First-principles data

orthorhombic BaAg intermetallic (Pnma), (010) face, 9.7 Å film by DFT (LDA) (remark: doubtful: it includes the strain energy of another functional's geometry) -> surface energy γ 0.59 J m-2
tetragonal Y2NiIn intermetallic (P4/mmm), (110) face, 7.2 Å film by DFT-PBEsol -> electronic density of states near the Fermi level (within about 0.2 eV) 0.857 states/eV per atom
monoclinic silver zinc gallium sulfide (AgZnGaS3) (Cm), Hg-on-Ag substitution (HgAg), 1 in 6 by DFT-r2SCAN -> unit-cell edge length a 13.02 angstrom, cell parameter along the b axis 3.809 angstrom, length of lattice vector c 5.703 angstrom, mean dopant-site bond length (CN = 4) 2.702 angstrom, volume change per atom 1.580 %
tetragonal gadolinium copper silicide (GdCu2Si2) (I4/mmm), (100) face, 7.9 Å film by DFT-r2SCAN (remark: doubtful) -> electronic density of states near the Fermi level (within about 0.2 eV) 0.455 states/eV per atom
hexagonal palladium tin telluride (Pd6SnTe2) (P-62m), P-on-Te substitution (PTe), 1 in 6 by r²SCAN-L -> electronic density of states near the Fermi level (within about 0.4 eV) 0.440 states/eV per atom
triclinic SnZnCu2SSe3 (P1), P-on-S substitution (PS), 1 in 4 by DFT-r2SCAN -> unit-cell edge length a 5.619 angstrom, cell parameter along the b axis 5.617 angstrom, length of lattice vector c 6.892 angstrom, mean dopant-site bond length (CN = 4) 2.304 angstrom, volume change per atom -0.027 %
rhombohedral indium gallium aluminum arsenide (In3Ga3Al2As8) (R3m), neutral vacant As site (VAs) (site 4 of 8), 64-atom cell by DFT-HSE06 (remark: doubtful) -> net magnetic moment of the simulation cell (spin only) 0.500 μ_B, largest atomic spin magnetic moment 0.065 μ_B
orthorhombic AgCuAu2Sn2 intermetallic (Cmme), (010) face, 19.9 Å film by HSEsol -> electron work function 4.67 eV
monoclinic SnMgAt4 (C2/m) by HISS+SOC -> calculated smallest direct gap 1.827 eV
orthorhombic TaMoCo4Pt2 intermetallic (Amm2) by BEEF-vdW -> electronic density of states near the Fermi level (within about 0.4 eV) 0.810 states/eV per atom, spin polarization near E_F -15.27 %, largest atomic spin magnetic moment 0.789 μ_B
orthorhombic CeNiAl4 intermetallic (Cmcm) by OFR2 (remark: doubtful: the average over energy may be far from the value at the Fermi level itself, and can even change the other way) -> electronic density of states near the Fermi level (within about 0.4 eV) 1.460 states/eV per atom
rhombohedral Sr2Ca2Zn3 intermetallic (R-3m), neutral vacant Zn site (VZn) (11-fold site), 28-atom cell, from the pure elements by GAM (remark: doubtful: it includes the strain energy of another functional's geometry) -> defect formation enthalpy ΔH_f 0.49 eV